Computed values

The (20-25) face of rhombohedral Pd6Au3In (space group No. 166) was studied in r2SCAN, where its work function equals 5.09 eV. The (0001) face of rhombohedral V16Cd8C11 (space group No. 166) was studied in r2SCAN, where its work function equals 4.39 eV. Within r2SCAN, the (001) face of tetragonal BaCu4O4 (space group No. 125) is found to have a work function of 4.59 eV. Within r²SCAN+rVV10, the (100) face of tetragonal Mg2RhCuSb2 (space group No. 122) is found to have a work function of 4.05 eV. The (10-11) face of rhombohedral Ca2Pd6Si (space group No. 166) was studied in r2SCAN, where its work function equals 4.08 eV. Within r2SCAN, the (201) surface of LuCoGa (space group Pnma) is found to have a work function of 3.83 eV. The (310) face of tetragonal Tb5Ag2Sb (space group No. 140) was studied in r²SCAN+rVV10, where its work function equals 3.31 eV. The (001) face of orthorhombic Cs2PdAu2 (space group No. 71) was studied in r²SCAN+rVV10, where its work function equals 1.61 eV. Within r2SCAN, the (22-41) face of hexagonal Nb3IrAl2 (space group No. 191) is found to have a work function of 4.03 eV. Within r2SCAN, the (001) surface of GeV2O5 (space group Cmcm) is found to have a work function of 4.71 eV. The (110) face of cubic CoBe4Al (space group No. 216) (no spin) was studied in r2SCAN, where its work function equals 4.66 eV. The (010) face of monoclinic CoSb2 (space group No. 14) was studied in r2SCAN, where its work function equals 4.65 eV.